| compound | case | method | remark | common logarithm of the infinite-dilution permeability in mol m⁻¹ s⁻¹ Pa⁻¹ at T = 25 °C (median of 5 supercells) |
|---|---|---|---|---|
| amorphous SiO2 | one H2O molecule | transition-state theory on rev-vdW-DF2 on r2SCAN+rVV10 geometries | the same calculation in r2SCAN+rVV10 missed its lab check on average over such films; a learned potential made the glass; may hold only below about 10^5 Pa; uncertain by an order of magnitude or more; a real film may be far more permeable; in some cells what the saddle joins is unconfirmed, or the barrier is only a lower bound for its path, or the gas only turns or shifts at the saddle, or one of the path's saddles is unconfirmed, so the barrier may be too low, or the top is approximate, as no saddle converged, or a lower path may be missing | -20.5 |